DFT results

crystal, symmetry, method, compression modulus [GPa]
NbPdSi, Pnma, r²SCAN, 209
TaPd6Sb, P4/mmm, r²SCAN, 179
La₃Mg₂In₄, #12, r²SCAN, 49
Cu₂MnGeSe₄, #31, r²SCAN, 64
Sc₃RuRh₂, #123, r²SCAN, 151
Cs₂AgBiF₆, #225, r²SCAN, 43
MgCo₃Ga₂, #123, r²SCAN, 109
ordered Ba₀.₅Sr₀.₅RuSi, #99, r2SCAN+rVV10, 27
LaFeC₂, #76, r²SCAN, 137
C₂H₈AgN₂O₄Re, #2, r2SCAN+rVV10, 23
K₄CaNp₃O₁₂, #229, r²SCAN, 106
ScFe₄Ru, #216, r²SCAN, 174
Co3Si2, P-3m1, r²SCAN, 222
C₈H₁₀Cl₂O₄Pb₂, #14, r2SCAN+rVV10, 26
NaInCr₂O₈·2H₂O, #12, r²SCAN, 45
Pr₂Co₂Al, #71, r²SCAN, 70
Zr₂CrB₆, #191, r²SCAN, 230
ordered Mg₀.₇₅Zn₀.₂₅O, #215, r²SCAN, 131
LaMn₂Si, #160, r²SCAN, 67
Au₅Al₄, #71, r²SCAN, 127
MgCu₄Si₂, #166, r²SCAN, 103
AgCrTeO₆, #9, r²SCAN, 105
Hf₂CrPt, #123, r²SCAN, 163
CoPd2Se2, Ibam, r²SCAN, 109